DFT results

| Formula | Symmetry | System | Functional | Result |
|---|---|---|---|---|
| barium copper tin antimonide (BaCuSnSb) | Cmcm | (001) facet, 12.0 Å thick film | r²SCAN | average DOS within approximately ±0.2 eV of the Fermi level 0.450 states/eV per atom |
| ZrPt₅Zn₄ intermetallic | P4/mmm | neutral Ptᵢ center, 40-atom cell, μ_i = μ_i(pure element) | PBEsol | formation energy E_f 4.4 eV |